Formula	Space group	Method	Remark	Result
ErAlO3	Pnma	r²SCAN	-	r2SCAN high-frequency relative permittivity 3.78
MgZr2Ga2	P4/mbm, No. 127	r²SCAN	-	heat of formation -0.57 eV/atom
LiEuSn	Pnma, No. 62	r2SCAN, quasi-harmonic to first order	-	α_V/3 at 300 K (r2SCAN) 19.5 ppm/°C; r2SCAN-calculated mean Grüneisen constant at 300 K 1.32; r2SCAN thermal pressure coefficient at 300 K 2.01 MPa/K
Cs2Cu2TiTe4	C222, No. 21	r2SCAN+rVV10	-	mass per unit volume 5.50 g/cm^3; energy relative to competing phases -59 meV atom⁻¹; cohesive energy 3.62 eV/atom
(110)-oriented Bi2MnScO6 surface	C2/c, No. 15	r²SCAN	may be polar	surface energy γ 0.99 J/m2
Y2Mo2Si2C	C2/m, No. 12	r²SCAN	-	mean imaginary relative permittivity ε″ due to interband transitions in the 800–2500 nm range 28.6; ⟨σ_abs⟩/V over the 700–1350 nm band for a small sphere in H₂O 5.0 μm² per μm³; ⟨σ_abs⟩/V over the 400–700 nm band for a small sphere in H₂O 13.6 μm² per μm³
Sr2La2MgTi3O12	P1	G0W0 from r2SCAN	-	N_v*K* (electrons, G_0W_0) 3.5; minimum eigenvalue of the G0W0 electron effective mass tensor 0.57 m_e; assured n-type complexity factor calculated with G0W0 2.8; assured electron density-of-states effective mass (G0W0) 1.85 m_e
HfTe4	P4/mcc, No. 124	Boltzmann equation in the hybrid HSE06	-	HSE06 coherence fraction κ_C/(κ_P + κ_C) at 300 K 1.93 %; mode-averaged phonon linewidth normalized by frequency at 300 K with the HSE06 hybrid functional 1.1 %